DFT (PBEsol) gives tetragonal ordered Hf0.5Ti0.5O2 in No. 109 a volume of 11 Å³ per atom.